Na<sub>3</sub>PaNp<sub>2</sub>Te<sub>6</sub> [C2/m] by r²SCAN+rVV10 → per-atom electron population of the occupied Pa(6d) states 2.4, per-atom electron population of the occupied Pa(5f) states 1.9, normalized first moment of the occupied Pa 5f projected density of states about E<sub>F</sub> -0.87 eV, per-atom electron population of the occupied Np(6d) states 2.0, per-atom electron population of the occupied Np(5f) states 4.2, normalized first moment of the occupied Np 5f projected density of states about E<sub>F</sub> -1.56 eV